trigonal SrSnTeO6 (P-31c) / DFT (r2SCAN) / mean Bader basin volume V_Bader of Sr 17.9 Å3 / mean Bader basin volume V_Bader of Sn 10.1 Å3 / mean Bader basin volume V_Bader of Te 8.6 Å3 / mean Bader basin volume V_Bader of O 15.8 Å3
Pd5Pt2Au5 (C2/m) / DFT (r2SCAN) / mean Bader basin volume V_Bader of Pd 14.8 Å3 / mean Bader basin volume V_Bader of Pt 16.8 Å3 / mean Bader basin volume V_Bader of Au 16.9 Å3
Li3Cu3Ta2S8 (I222) / DFT (r2SCAN) / mean Bader basin volume V_Bader of Li 3.9 Å3 / mean Bader basin volume V_Bader of Cu 14.0 Å3 / mean Bader basin volume V_Bader of Ta 14.3 Å3 / mean Bader basin volume V_Bader of S 33.7 Å3
Ba3In2Sb4 (Pnnm) / r2SCAN+rVV10 / mean Bader basin volume V_Bader of Ba 30.0 Å3 / mean Bader basin volume V_Bader of In 27.9 Å3 / mean Bader basin volume V_Bader of Sb 48.4 Å3
monoclinic TlNpCl5 (C2/c) / r2SCAN+U / mean Bader basin volume V_Bader of Tl 33.5 Å3 / mean Bader basin volume V_Bader of Np 18.6 Å3 / mean Bader basin volume V_Bader of Cl 34.5 Å3
KCaSnCl5 (C2/c) / r2SCAN+rVV10 / mean Bader basin volume V_Bader of K 21.7 Å3 / mean Bader basin volume V_Bader of Ca 13.4 Å3 / mean Bader basin volume V_Bader of Sn 24.1 Å3 / mean Bader basin volume V_Bader of Cl 34.6 Å3
h-Fe3O4 (Cmcm) / r2SCAN+U / mean Bader basin volume V_Bader of Fe 8.0 Å3 / mean Bader basin volume V_Bader of O 11.3 Å3
K2NaH2IO6·4H2O (P-1) / r2SCAN+rVV10 / mean Bader basin volume V_Bader of K 19.5 Å3 / mean Bader basin volume V_Bader of Na 8.0 Å3 / mean Bader basin volume V_Bader of H 1.6 Å3 / mean Bader basin volume V_Bader of I 8.5 Å3 / mean Bader basin volume V_Bader of O 16.7 Å3
Y3IrC4 (C2/m) / DFT (r2SCAN) / mean Bader basin volume V_Bader of Y 15.0 Å3 / mean Bader basin volume V_Bader of Ir 22.7 Å3 / mean Bader basin volume V_Bader of C 13.9 Å3
SrBPO5 (P3121) / DFT (r2SCAN) / mean Bader basin volume V_Bader of Sr 16.5 Å3 / mean Bader basin volume V_Bader of B 1.2 Å3 / mean Bader basin volume V_Bader of P 2.8 Å3 / mean Bader basin volume V_Bader of O 14.5 Å3
tetragonal ZnGa2Bi2 (P4/mbm) / DFT (r2SCAN) / mean Bader basin volume V_Bader of Zn 18.9 Å3 / mean Bader basin volume V_Bader of Ga 20.4 Å3 / mean Bader basin volume V_Bader of Bi 31.7 Å3
orthorhombic K2HgPo2 (Ibam) / r2SCAN+rVV10 / mean Bader basin volume V_Bader of K 24.1 Å3 / mean Bader basin volume V_Bader of Hg 27.7 Å3 / mean Bader basin volume V_Bader of Po 61.8 Å3
tetragonal Y2MnPt9 (P4/mmm) / DFT (r2SCAN) / mean Bader basin volume V_Bader of Y 12.0 Å3 / mean Bader basin volume V_Bader of Mn 9.8 Å3 / mean Bader basin volume V_Bader of Pt 18.2 Å3
triclinic C15H13BrO5S (P-1) / r2SCAN+rVV10 / mean Bader basin volume V_Bader of C 9.7 Å3 / mean Bader basin volume V_Bader of H 6.3 Å3 / mean Bader basin volume V_Bader of O 16.5 Å3 / mean Bader basin volume V_Bader of S 5.7 Å3 / mean Bader basin volume V_Bader of Br 35.4 Å3
Ti5In2Al (I4/mmm) / DFT (r2SCAN) / mean Bader basin volume V_Bader of Ti 14.8 Å3 / mean Bader basin volume V_Bader of In 24.1 Å3 / mean Bader basin volume V_Bader of Al 22.0 Å3
trigonal K3Cd2ZnF9 (P-3m1) / DFT (r2SCAN) / mean Bader basin volume V_Bader of K 20.0 Å3 / mean Bader basin volume V_Bader of Cd 13.5 Å3 / mean Bader basin volume V_Bader of Zn 8.3 Å3 / mean Bader basin volume V_Bader of F 15.3 Å3